Simulation summary

According to SevenNet-l3i5 (machine-learned potential), Ti2Ag2ZnF14 (titanium silver zinc fluoride) (No. 12) has an E_form of -2.52 eV per atom. At the rev-vdW-DF2 level, Mo3S5Se (No. 156) shows an E_form of -0.97 eV per atom. At the RPA@r2SCAN level, RuF2Br2 (Cmmm) (remark: not the ground state; doubtful: it includes the strain energy of another functional's geometry) shows an E_form of -1.03 eV per atom. According to SevenNet-0 (machine-learned potential), Ti2NiSi2 (P4/mbm) has an E_form of -0.85 eV per atom. At the HSE06 level, PbSnCdSe3 (lead tin cadmium selenide) (No. 11) shows an E_form of -0.51 eV per atom. According to PBEsol, KHg2Cl5 (potassium mercury chloride) (No. 71) has an E_form of -0.91 eV per atom. At the PET-MAD-S 1.6+D3(BJ) (machine-learned potential) level, ordered Hg0.25Cd0.75Se0.5Te0.5 (No. 156) shows an E_form of -0.53 eV per atom. At the HSE06 level, Cs3SO4H (No. 215) shows an E_form of -1.57 eV per atom. At the HSE06 level, GeSb2S4 (No. 119) (remark: doubtful: it includes the strain energy of another functional's geometry) shows an E_form of -0.08 eV per atom. According to PBEsol, intermetallic PtCuAl6 (No. 123) has an E_form of -0.31 eV per atom. At the SevenNet-l3i5 (machine-learned potential) level, CaPbSn2O6 (calcium lead tin oxide) (No. 25) shows an E_form of -1.73 eV per atom. At the MS-B86bl level, Ti3IrPdIn3 (P-6) (remark: doubtful: it includes the strain energy of another functional's geometry) shows an E_form of -0.52 eV per atom. According to BEEF-vdW, intermetallic Ru4NiCu3Al8 (No. 38) (remark: doubtful: it includes the strain energy of another functional's geometry) has an E_form of -0.55 eV per atom. According to PET-MAD-S 1.6 (machine-learned potential), K5HF4 (No. 166) has an E_form of -2.43 eV per atom. According to LDA, Zr2Ir2Zn (P4/mbm) (remark: doubtful: it includes the strain energy of another functional's geometry) has an E_form of -0.56 eV per atom. According to MACE-MPA-0 (machine-learned potential), MnRhCoAl (P-42m) has an E_form of -0.48 eV per atom. At the r2SCAN level, Y3Ga2PbGe (yttrium gallium lead germanide) (No. 8) shows an E_form of -0.76 eV per atom. At the PET-OMat-S (machine-learned potential) level, Zr4NiSi4 (zirconium nickel silicide) (No. 12) shows an E_form of -0.93 eV per atom. At the LDA level, intermetallic NbIr (No. 10) (remark: doubtful: it includes the strain energy of another functional's geometry) shows an E_form of -0.52 eV per atom. At the PET-OMat-S+D3(BJ) (machine-learned potential) level, Cd3S2Se (No. 115) shows an E_form of -0.64 eV per atom. According to PET-OMat-S (machine-learned potential), intermetallic NbCo4Al (No. 216) has an E_form of -0.24 eV per atom. According to PBEsol, Cd2TiO4 (cadmium titanium oxide) (No. 95) has an E_form of -1.94 eV per atom. At the PBEsol level, La2Sn2Ge (lanthanum tin germanide) (No. 63) shows an E_form of -0.70 eV per atom. According to WC, ScGaGe (Cmcm) (remark: doubtful: it includes the strain energy of another functional's geometry) has an E_form of -0.60 eV per atom.